Simulation summary

Formula  Theory  Remark  Result  expt.
HfO2(001) (P42/nmc)/C(100) (Fd-3m) junction  r²SCAN+rVV10 with HSE06 band edges  -  VBO (HfO2 − C) -3.77 eV; CBO (HfO2 − C) -2.77 eV  C on HfO2: Schottky barrier for electrons 2.05 eV (graphene contact); the interface of C with HfO2: valence band offset 2.6 eV (C's edge is the higher, 120 C ALD film on H-terminated diamond)
RuS2(100) (Pa-3)/FeP2(101) (Pnnm) junction  r²SCAN+rVV10 with HSE06 band edges  -  VBO (RuS2 − FeP2) -0.677 eV; CBO (RuS2 − FeP2) -0.542 eV  -
Li2Te(111) (Fm-3m)/ZnSe(111)B (F-43m) junction, fit 3  r²SCAN+rVV10 with HSE06 band edges  -  VBO (Li2Te − ZnSe) -0.998 eV; CBO (Li2Te − ZnSe) -0.420 eV  -
Fm-3m ThO2(110) on R-3c LaAlO3(10-14)  r²SCAN+rVV10 with HSE06 band edges  -  VBO (ThO2 − LaAlO3) -0.0343 eV; CBO (ThO2 − LaAlO3) 0.753 eV  -
HfO2(001) (P42/nmc)/BaS(100) (Fm-3m) junction  r²SCAN+rVV10 with HSE06 band edges  -  VBO (HfO2 − BaS) -2.35 eV; CBO (HfO2 − BaS) 0.889 eV  -
KMgF3(100) (Pm-3m)/HfSiO4(100) (I41/amd) junction  r²SCAN+rVV10 with HSE06 band edges  -  VBO (KMgF3 − HfSiO4) -1.84 eV; CBO (KMgF3 − HfSiO4) 0.670 eV  -
Al2O3(0001) (R-3c)/AlF3(0001) (R-3c) junction, fit 2  r²SCAN+rVV10 with HSE06 band edges  -  VBO (Al2O3 − AlF3) 3.19 eV; CBO (Al2O3 − AlF3) 0.643 eV  -
ZnSe(100) (F-43m)/Bi2MoO6(100) (Pca21) junction, fit 4  r²SCAN+rVV10 with HSE06 band edges  -  VBO (ZnSe − Bi2MoO6) 2.33 eV; CBO (ZnSe − Bi2MoO6) 1.63 eV  -
YN(100) (Fm-3m)/CaO(100) (Fm-3m) junction  r²SCAN+rVV10 with HSE06 band edges  -  VBO (YN − CaO) 2.61 eV; CBO (YN − CaO) -1.64 eV  -
SrF2(111) (Fm-3m)/Ba2SnO4(001) (I4/mmm) junction  r²SCAN+rVV10 with HSE06 band edges  -  VBO (SrF2 − Ba2SnO4) -4.12 eV; CBO (SrF2 − Ba2SnO4) 0.532 eV  -
ScNiSb(110) (F-43m)/ZrO2(110) (Pca21) junction  r²SCAN+rVV10 with HSE06 band edges  -  VBO (ScNiSb − ZrO2) 4.16 eV; CBO (ScNiSb − ZrO2) -0.981 eV  -
ZnAl2O4(111) (Fd-3m)/GaN(11-20) (P63mc) junction  r²SCAN+rVV10 with HSE06 band edges  -  VBO (ZnAl2O4 − GaN) -0.704 eV; CBO (ZnAl2O4 − GaN) 2.14 eV  -
MgF2(101) (P42/mnm)/Ca2SnO4(010) (Pbam) junction  r²SCAN+rVV10 with HSE06 band edges  -  VBO (MgF2 − Ca2SnO4) -3.39 eV; CBO (MgF2 − Ca2SnO4) 1.76 eV  -
NaCl(100) (Fm-3m)/InAs(100) (F-43m) junction  r²SCAN+rVV10 with HSE06 band edges  -  VBO (NaCl − InAs) -3.25 eV; CBO (NaCl − InAs) 3.14 eV  -
KF(100) (Fm-3m)/Gd3GaO6(110) (Cmc21) junction  r²SCAN+rVV10 with HSE06 band edges  4f levels left out  VBO (KF − Gd3GaO6) -2.49 eV; CBO (KF − Gd3GaO6) 0.585 eV  -
InAs(110) (F-43m)/SiC(110) (F-43m) junction  r²SCAN+rVV10 with HSE06 band edges  -  VBO (InAs − SiC) 1.07 eV; CBO (InAs − SiC) -0.858 eV  -
Fm-3m Li2O(111) on I4/mmm Bi2O2Se(112)  r²SCAN+rVV10 with HSE06 band edges  -  VBO (Li2O − Bi2O2Se) -0.866 eV; CBO (Li2O − Bi2O2Se) 4.85 eV  -
MgF2(101) (P42/mnm)/InGaN2(110) (Pmc21) [wurtzite (10-10)] junction  r²SCAN+rVV10 with HSE06 band edges  -  VBO (MgF2 − InGaN2) -4.61 eV; CBO (MgF2 − InGaN2) 3.43 eV  -
NaF(100) (Fm-3m)/Ca3PN(100) (Pm-3m) junction, fit 4  r²SCAN+rVV10 with HSE06 band edges  -  VBO (NaF − Ca3PN) -6.46 eV; CBO (NaF − Ca3PN) 0.758 eV  -
CaO(100) (Fm-3m)/BaTe(100) (Fm-3m) junction  r²SCAN+rVV10 with HSE06 band edges  -  VBO (CaO − BaTe) -1.88 eV; CBO (CaO − BaTe) 1.39 eV  -
P63/mmc MoSe2(0001) on R-3c TeO3(0001)  r²SCAN+rVV10 with HSE06 band edges  -  VBO (MoSe2 − TeO3) 3.02 eV; CBO (MoSe2 − TeO3) 1.28 eV  -
MgO(100) (Fm-3m)/LaCuO2(01-12) (R-3m) junction  r²SCAN+rVV10 with HSE06 band edges  -  VBO (MgO − LaCuO2) -0.875 eV; CBO (MgO − LaCuO2) 2.00 eV  -
PbF2(110) (Fm-3m)/RbHoS2(10-14) (R-3m) junction, fit 2  r²SCAN+rVV10 with HSE06 band edges  4f levels left out  VBO (PbF2 − RbHoS2) -2.34 eV; CBO (PbF2 − RbHoS2) -0.0643 eV  -
SrF2(110) (Fm-3m)/BaSnO3(100) (Pm-3m) junction, fit 4  r²SCAN+rVV10 with HSE06 band edges  -  VBO (SrF2 − BaSnO3) -2.86 eV; CBO (SrF2 − BaSnO3) 3.63 eV  -
HfO2(111) (Fm-3m)/Zn2SnO4(101) (Imma) [spinel (111)] junction  r²SCAN+rVV10 with HSE06 band edges  -  VBO (HfO2 − Zn2SnO4) -2.44 eV; CBO (HfO2 − Zn2SnO4) 0.174 eV  -
ZnF2(100) (P42/mnm)/PbF4(001) (I4/mmm) junction  r²SCAN+rVV10 with HSE06 band edges  -  VBO (ZnF2 − PbF4) 0.473 eV; CBO (ZnF2 − PbF4) 2.87 eV  -
CaTe(100) (Fm-3m)/GeAsSe(001) (Pnna) junction  r²SCAN+rVV10 with HSE06 band edges  -  VBO (CaTe − GeAsSe) 1.31 eV; CBO (CaTe − GeAsSe) 1.06 eV  -
SrHfO3(010) (Pnma)/SrBi2Ta2O9(100) (Cmc21) junction  r²SCAN+rVV10 with HSE06 band edges  -  VBO (SrHfO3 − SrBi2Ta2O9) 0.376 eV; CBO (SrHfO3 − SrBi2Ta2O9) 2.38 eV  -
Pm-3m KMgF3(100) on P4/nmm SnO(001)  r²SCAN+rVV10 with HSE06 band edges  -  VBO (KMgF3 − SnO) -4.54 eV; CBO (KMgF3 − SnO) 5.02 eV  -
R-3c Fe2O3(01-12) on Fd-3m Si(110)  r²SCAN+rVV10 with HSE06 band edges  -  VBO (Fe2O3 − Si) -1.94 eV; CBO (Fe2O3 − Si) 0.385 eV  -
F-43m CuBr(110) on P-4m2 Ga2AsP(100) [zincblende (110)]  r²SCAN+rVV10 with HSE06 band edges  -  VBO (CuBr − Ga2AsP) -0.492 eV; CBO (CuBr − Ga2AsP) -0.0648 eV  -
SnO2(100) (P42/mnm)/MnF2(100) (P42/mnm) junction, fit 2  r²SCAN+rVV10 with HSE06 band edges  -  VBO (SnO2 − MnF2) -1.01 eV; CBO (SnO2 − MnF2) -2.97 eV  -